Simulation summary

| Formula | Space group | Case | Functional | Result |
|---|---|---|---|---|
| rhombohedral BaGa4Pt2Rh | R-3m | palladium incorporated on the rhodium sublattice, 1 in every 4 substituted | BEEF-vdW | energy of substitution 0.06 eV |
| rhombohedral Ca3N3Si | R-3 | - | r2SCAN meta-GGA | elastic stiffness coefficient c33 144.1 GPa; elastic stiffness coefficient c44 64.22 GPa; Voigt-Reuss-Hill Poisson ratio ν_VRH 0.226; polycrystalline longitudinal elastic wave velocity vl 7.714 km s⁻¹; S-wave velocity of the polycrystalline material 4.590 km s⁻¹; elastic Debye temperature θD 607.7 K |